Q: What does LDA give for BiSbO4 in Pnna (at 5 GPa)?
A: The H − H(P4̄m2) is -254.4 meV atom⁻¹.

Q: What does TPSS give for M'-LuO₄Ta (at p = 5 GPa) (remark: doubtful: it includes the strain energy of another functional's geometry)?
A: The H − H(P4̄m2) is -142.3 meV atom⁻¹.

Task: estimate the SevenNet-0+D3(BJ) (machine-learned potential) result for AlO₄Ta in C2/c (at p = 3 GPa).
Answer: H − H(P4̄m2) -170.1 meV atom⁻¹

Task: estimate the r²SCAN result for fergusonite NbO₄Y in C2/c (at p = 5 GPa).
Answer: H − H(P4̄m2) -227.7 meV atom⁻¹